[ωB97M-V//ωB97X-D3(BJ)] gaseous P2, name: diphosphorus: ground-state spin multiplicity (2S + 1) = 1